GGA-PBEsol run on Na2FeCdAs2 (P-4m2), no spin finished: density of states within about 0.4 eV of the Fermi energy = 1.052 states/eV per atom, relative energy vs. the run started from ferromagnetic order = 690.3 meV per Fe atom
GGA-PBEsol run on orthorhombic Sn2ZrTiO6 (Pmm2) (remark: doubtful) finished: effective mass of electrons = 0.32 mₑ
WC run on rhombohedral chromic oxide (R-3c), -2% (10-10) biaxial strain finished: maximum local spin moment = 2.615 μB; vs expt.: unstrained Cr2O3 (R-3c): ordered moment = 2.8 μB (for Cr, 4.2 K)
GGA-PBEsol run on cubic ordered Cd0.75Hg0.25Te (P-43m), 4 GPa finished: calculated electronic band gap = 0.46 eV; vs expt.: Cd0.75Hg0.25Te (alloy, F-43m): optical gap = 1.03 eV (film, electrodeposited, annealed at 300 C, optical absorption)
PBE+D3(BJ) run on Ga2SeS (P-6m2) finished: calculated direct band gap = 1.067 eV
GGA-PBE run on trigonal Nb3VSe4Te4 (P3m1), +3% (10-10) biaxial strain finished: net magnetization = 0.07 Bohr magnetons per atom
GGA-PBEsol run on MgCd5S6 (P31m), +3% uniaxial strain along [0001], other dimensions held finished: harmonic mean of the directional hole effective masses = 0.392 mₑ, E_strain = 5.769 meV/atom, applied uniaxial stress (σ > 0 for tension) = 2.773 GPa
GGA-PBE run on Ga2PSb (P3m1), -1% biaxial strain in the (0001) plane finished: relative change in the (0001) interplanar spacing = 0.361 %
GGA-PBE run on hexagonal ordered Si0.5Ge0.5 (P63/mmc) finished: density of states within about 0.2 eV of the Fermi energy = 0.372 states/eV per atom, energy per atom referenced to the R-3m structure = 322.9 meV/atom
MACE-MPA-0 (machine-learned potential) run on monoclinic PtPdFe2 (C2/m) finished: lowest zone-center optical phonon frequency (negative if imaginary) = 99.86 1/cm
CHGNet 0.3.0 (machine-learned potential) run on tetragonal manganese(II) niobate (P42/mnm), -1.6% uniaxial deformation along [110] finished: E_strain = 2.069 meV/atom, applied uniaxial stress (σ > 0 for tension) = -3.359 GPa
GGA-PBE run on trigonal GaAlAsSb (P3m1), +0.8% (0001) biaxial strain (remark: without LO-TO splitting) finished: maximum zone-center phonon frequency (no LO-TO splitting) = 304 1/cm
r²SCAN run on rhombohedral ordered In1.5Al0.5O3 (R3), +0.5% (11-20) biaxial strain (remark: doubtful) finished: harmonic mean of the directional hole effective masses = 2.501 mₑ
LDA run on B1 lead sulphide, uniaxially strained by +1.5% along [001], zero transverse strain (remark: doubtful: the gap is so narrow that the bands may be crossed or inverted) finished: calculated direct band gap = 0.089 eV; vs expt.: unstrained PbS (rocksalt, Fm-3m): smallest direct gap = 0.41 eV (300 K, direct)
GGA-PBE run on monoclinic K2Y2S3O (Pm) (remark: doubtful) finished: effective mass of electrons = 0.60 mₑ
PBE+D3(BJ) run on PbZnSiS4 (R3m), -1% biaxial strain in the (0001) plane finished: relative change in the (0001) interplanar spacing = 0.400 %